Computed values

Q: What does GGA-PBEsol give for Ca2 S3 Sn1 (P3̄m1)?
A: The elastic Debye temperature is 374.0 K.

Q: What does GGA-PBEsol give for Cd1 O8 Si2 Zn3 (R3̄m)?
A: The elastic Debye temperature is 507.4 K.

Q: What does PET-OMAD-S (machine-learned potential) give for GaAlSe3 (Cc)?
A: The elastic Debye temperature is 250.9 K.

Task: estimate the HISS result for KICl (Cm).
Answer: elastic Debye temperature 96.28 K